First-principles data

Task: estimate the r2SCAN+rVV10 result for a near-interface Si-O bond (regular, non-defective) in the SiO2/GaN(1-100) stack (1.3 Å into the amorphous SiO2 from interface 1, total charge 0, reaction: among the atoms of Si-O + a free H atom, a step that forms O-H) (remark: one path at one site in one model; a more direct path may be much lower; not checked against measurements).
Answer: barrier for the forward reaction 0.91 eV